Simulation summary

crystal & space group & method & G [GPa] & Young modulus [GPa] \\
\hline
AlP & P4$_{2}$/mnm & r²SCAN & 35 & 91 \\
Bi2SeS2 & Pnma & r²SCAN & 11 & 28 \\
Rb$_{3}$K$_{3}$BaHfNb$_{6}$O$_{21}$ & R3 & r²SCAN & 46 & 123 \\
ordered Ba$_{0.25}$Sr$_{0.75}$BeSi & P$\bar{3}$m1 & r²SCAN & 47 & 110 \\
Ni3P2 & C2/m & r²SCAN & 70 & 185 \\
Ge$_{2}$SiI$_{6}$ & R$\bar{3}$ & r2SCAN+rVV10 & 11 & 28 \\
Ti$_{2}$O$_{2}$N & Pmmn & r²SCAN & 113 & 287 \\
LaCd2ZnP3 & Cmcm & GGA-PBEsol & 37 & 94 \\
Al$_{3}$B$_{8}$ & Fmmm & r²SCAN & 124 & 304 \\
AlGe$_{2}$Si$_{2}$As & P3m1 & r²SCAN & 55 & 135 \\
TmTh$_{2}$Pt$_{2}$AgSn$_{3}$ & P3m1 & r2SCAN+rVV10 & 45 & 118 \\
Cu$_{2}$MgHfO$_{4}$ & Pnnm & r2SCAN+U & 46 & 125 \\